First-principles data

Calculations on CdZn4Te5(010) (Cm) (d_slab = 8.7 Å) with vdW-DF-cx (remark: doubtful: it includes the strain energy of another functional's geometry) yield a specific surface energy of 0.40 J m⁻².

Calculations on tetragonal YSi2(110) (d_slab = 13.8 Å) with hybrid DFT (HSE06) (remark: doubtful: it includes the strain energy of another functional's geometry) yield a specific surface energy of 0.75 J m⁻².

With DFT (PBEsol), we obtain for InBi(11-20) (P-6m2) (d_slab = 5.1 Å) a specific surface energy of 0.41 J m⁻².

Calculations on W2Rh3Zn(110) (P4/mmm) (d_slab = 5.9 Å) with HSEsol (remark: doubtful: it includes the strain energy of another functional's geometry) yield a specific surface energy of 3.14 J m⁻².

With DFT (PBEsol), we obtain for Ni4InSn6(001) (I-42m) (d_slab = 14.1 Å) a specific surface energy of 0.62 J m⁻².

With WC, we obtain for Au5In(110) (P2/m) (d_slab = 5.7 Å) (remark: doubtful: it includes the strain energy of another functional's geometry) a specific surface energy of 1.22 J m⁻².

With DFT (r2SCAN), we obtain for the (100) surface of ZrTiSn (I4/mmm) (4.0 Å film) (remark: doubtful) a specific surface energy of 1.79 J m⁻².

Calculations on TaCo5(100) (Cmmm) (d_slab = 5.3 Å) with DFT (LDA) (remark: doubtful: it includes the strain energy of another functional's geometry) yield a specific surface energy of 3.69 J m⁻².

Calculations on the (010) surface of Sc5As4Se (Immm) (10.8 Å film) with rev-vdW-DF2 (remark: doubtful: it includes the strain energy of another functional's geometry) yield a specific surface energy of 0.83 J m⁻².

Calculations on ScAg8Zn2(110) (C2/m) (d_slab = 11.9 Å) with DFT (LDA) (remark: doubtful: it includes the strain energy of another functional's geometry) yield a specific surface energy of 1.72 J m⁻².

Calculations on BaGaAlTe4(100) (P4/nbm) (d_slab = 16.8 Å) with rev-vdW-DF2 (remark: doubtful: it includes the strain energy of another functional's geometry) yield a specific surface energy of 0.33 J m⁻².

With r²SCAN+SOC, we obtain for ZrTa2WC4(100) (I-4m2) (d_slab = 11.2 Å) (remark: doubtful: it includes the strain energy of another functional's geometry) a specific surface energy of 1.43 J m⁻².

With SevenNet-0 (machine-learned potential), we obtain for La2In(001) (Pnma) (d_slab = 19.5 Å) a specific surface energy of 0.60 J m⁻².

Calculations on the (100) surface of MnAuZn2 (I-4m2) (8.0 Å film) with DFT (r2SCAN) yield a specific surface energy of 1.25 J m⁻².

With DFT (r2SCAN), we obtain for Ba2CaS3(100) (Immm) (d_slab = 8.6 Å) a specific surface energy of 0.76 J m⁻².

Calculations on Cd2Zn3S3Se2(11-20) (R3m) (d_slab = 4.0 Å) with PET-OMat-S+D3(BJ) (machine-learned potential) yield a specific surface energy of 0.44 J m⁻².

Calculations on the (100) surface of BeAg2SnTe4 (I-42m) (15.1 Å film) with PET-MAD-S 1.6 (machine-learned potential) yield a specific surface energy of 0.54 J m⁻².

Calculations on ScZrP2(110) (P4/mmm) (d_slab = 5.2 Å) with DFT (PBEsol) yield a specific surface energy of 0.94 J m⁻².

With DFT (r2SCAN), we obtain for CuPSe(001) (Pnma) (d_slab = 5.4 Å) a specific surface energy of 0.97 J m⁻².

With hybrid DFT (HSE06), we obtain for CsClF2(001) (Pnnm) (d_slab = 9.7 Å) a specific surface energy of 0.12 J m⁻².

With hybrid DFT (HSE06), we obtain for the (100) surface of Ti6C2N (P42/mnm) (7.4 Å film) (remark: doubtful: it includes the strain energy of another functional's geometry) a specific surface energy of 2.95 J m⁻².

Calculations on GdZnPO(11-20) (R-3m) (d_slab = 3.9 Å) with PBEsol+SOC yield a specific surface energy of 0.97 J m⁻².

Calculations on Sc6As5Se(010) (C2/m) (d_slab = 17.2 Å) with r²SCAN-L (remark: doubtful: it includes the strain energy of another functional's geometry) yield a specific surface energy of 1.52 J m⁻².

With MACE-MPA-0 (machine-learned potential), we obtain for ScTa2Ga4(101) (I4/mmm) (d_slab = 4.2 Å) a specific surface energy of 1.36 J m⁻².